According to RPBE//rev-vdW-DF2, the elementary step NiCl₂* + H* → NiCl* + HCl* on Ni(111) (remark: the saddle is only one stage's, and another may be higher; DFT didn't follow the whole path; the top lies below the separated reactants or products) has a barrier height from the separately adsorbed reactants of 1.43 eV.

At the DFT-r2SCAN level, interstitial O₂ in an amorphous In–Ga–Zn oxide with atomic ratio In:Ga:Zn = 3:1:1 (charge -2, as a peroxide ion, with O bonded to In at 2.22 Å, and O bonded to Ga at 1.95 Å, In at 2.20 Å, In at 2.25 Å) (remark: a learned potential made the glass) shows an interatomic distance in the O–O bond of 1.485 Å, a highest local vibrational mode frequency of the defect (harmonic, frozen host) of 832 cm^-1 and a mean q_Bader of that O of -0.70 e.